Computed values

formula & symmetry & method & remark & energy of mixing from Sc3RuPt2 and Zr3RuPt2 in the P4/mmm structure [meV/atom] \\
\hline
Zr3Sc3Ru2Pt4 & I4/mmm & r²SCAN & doubtful & -10.74 \\